Calculated properties

Task: estimate the r²SCAN result for substitutional Zn on the Al site at the As-core 30° Shockley partial in aluminium arsenide (F-43m) (Burgers vector 1/6⟨112⟩, line along ⟨110⟩, glide plane (111), core structure: glide set, with its core atoms paired along the line, one defect per 16.1 Å of line).
Answer: nearest-neighbor distance of Zn at the dislocation core, charge state -1 2.46 Å, q_Löwdin(Zn) at the dislocation core, defect charge q = -1 1.25 e, separation between the most favourable binding site and the centre of the dislocation core in charge state -1 1.9 Å and Voronoi excess volume, before segregation, of its most favourable core site at charge -1 7.8 %

Q: What does r²SCAN give for Zn on Ga's site at the threading mixed (a+c) dislocation in GaN (P63mc) (Burgers vector 1/3⟨11-23⟩, line along [0001], glide plane (1-100), lowest core structure found, one defect per 10.4 Å of line)?
A: The dNN(Zn), bulk, q = -1 is 2.02 Å and the Löwdin partial charge of Zn in the bulk for the -1 charge state is 1.50 e.

Task: estimate the r²SCAN result for Zn_i in amorphous MgSiO3 (charge +2, mean over cells' lowest sites) (remark: this method missed its lab check; a learned potential made the glass).
Answer: distance from Zn to its nearest neighbor 1.88 Å